[GGA-PBEsol] Hf2WRu (P4/mmm, no. 123) (remark: without LO-TO splitting): highest Γ-point phonon frequency = 184 cm^-1
[LAK] Li2ZnSiTe4 (I-42m, no. 121) (remark: doubtful): hole conductivity effective mass (directional harmonic mean) = 0.881 m_e
[r²SCAN] KNa3N4Cl2 (Cm, no. 8): ΔHf = -0.87 eV/atom
[HSE] Zr3Pt4Sb4 (I-42m, no. 121): theoretical lowest direct bandgap = 1.912 eV
[LDA] Ag2Au3Zn (P4/mmm, no. 123): average volume per atom = 15.9 Å^3/atom
[r²SCAN] AlPbO3 (P-31m, no. 162): average volume per atom = 14.9 Å^3/atom
[WC] pyrite-type MgSe2: average volume per atom = 22.7 Å^3/atom
[HSE] Ti3S5Se (Cm, no. 8) (remark: doubtful): theoretical lowest direct bandgap = 0.560 eV
[PBEsol+D3(BJ)] carbon dioxide (R-3m, no. 166), at 6 GPa: theoretical VBM–CBM gap = 6.34 eV
[PET-OMAD-S (machine-learned potential)] CuAl2Se4 (P-42m, no. 111): single-crystal elastic constant C44 = 1.10 GPa, Poisson's ratio from the Hill-averaged bulk and shear moduli = 0.437, vL (polycrystal) = 3.414 km s⁻¹, S-wave velocity of the polycrystalline material = 1.143 km s⁻¹, elastic-constant Debye temperature TD = 137.0 K
[r²SCAN] LuScO4 (Cm, no. 8): theoretical VBM–CBM gap = 4.00 eV
[r²SCAN] SrNbNO2 (I4cm, no. 108), +1% uniaxial strain along [110], other dimensions held: elastic strain energy = 1.192 meV/atom, uniaxial stress σ (positive in tension) = 2.832 GPa